Calculated properties

Within PBE, CrNiBAs (No. 6) (pressure: 6 GPa) is found to have a density of states within about 0.2 eV of the Fermi energy of 0.621 states/eV per atom.
LiNiO<sub>2</sub> (lithium nickel dioxide) (No. 123) ((110)-plane biaxial strain: +1.5%, cell clamped out of plane) was studied in PBEsol, where its density of states within about 0.2 eV of the Fermi energy equals 0.713 states/eV per atom, its average Fermi velocity equals 3.472 10⁵ m/s, its maximum local spin moment equals 0.000 μB, its strain energy equals 4.635 meV/atom and its mean in-plane stress (negative in compression) equals 6.725 GPa.
ordered HgS<sub>0.5</sub>Se<sub>0.5</sub> (No. 166) was studied in r²SCAN, where its density of states within about 0.2 eV of the Fermi energy equals 0.412 states/eV per atom and its average Fermi velocity equals 4.683 10⁵ m/s.
TiWSi<sub>2</sub> (No. 25) was studied in LDA, where its density of states within about 0.2 eV of the Fermi energy equals 0.417 states/eV per atom and its average Fermi velocity equals 5.839 10⁵ m/s.
MnTiAsBi (No. 156) was studied in PBE+rVV10L, where its density of states within about 0.2 eV of the Fermi energy equals 0.742 states/eV per atom, its average Fermi velocity equals 3.162 10⁵ m/s, its near-E<sub>F</sub> spin polarization equals 7.12 % and its maximum local spin moment equals 3.288 μB.
CuAlTe<sub>2</sub> (copper aluminium ditelluride) (No. 166) was studied in rSCAN, where its density of states within about 0.2 eV of the Fermi energy equals 0.403 states/eV per atom and its average Fermi velocity equals 5.362 10⁵ m/s.
MoCrNi<sub>2</sub> (No. 123) was studied in PBEsol+SOC (remark: doubtful), where its density of states within about 0.2 eV of the Fermi energy equals 1.192 states/eV per atom and its average Fermi velocity equals 2.849 10⁵ m/s.
Within rSCAN, AuAg<sub>3</sub> (No. 65) is found to have a density of states within about 0.2 eV of the Fermi energy of 0.258 states/eV per atom.